DFT results

compound & symmetry & system & method & remark & result \\
\hline
initially bare Ir(111), after adsorbing 11.8 N per nm² & - & reaction 1/2 N2(g) → N(surface), 0.76 nm² cell & rev-vdW-DF2//r2SCAN+rVV10 & r2SCAN+rVV10 missed its lab check & mean reaction energy between zero coverage and this coverage 0.53 eV; average ΔE of reaction over the coverage range from 7.9 per nm² to the present coverage 1.23 eV \\
beta-Ga2O3 & C2/m & Fe on Ga's site next to interstitial H, charge +1, at a 6-fold site of Ga, Cs symmetry, atom: the defect's H, with 1 O as neighbours & DFT-r2SCAN & - & H···O distance to the nearest acceptor that the O–H bond points toward 1.43 Å; donor–acceptor distance d(O···O) for the closest acceptor faced by O–H 2.48 Å; O-H···O angle to the nearest acceptor that the O-H bond points toward 179 ° \\